DFT results

* bare Ru(0001), surface Ru atom (bonded to 9 Ru, and to O of the adsorbate; level with the adsorbate-free surface's top heavy atom) beside intact adsorbed iPrOH, coverage 0.99 per nm²: RPBE ΔSCF on r2SCAN+rVV10 geometries Ru 3d5/2 XPS peak position on a Fermi-referenced binding-energy scale calibrated with one measured line 279.82 eV, ruthenium 3d5/2 core-electron binding energy shift (ΔCEBE) from the same level in the substrate -0.17 eV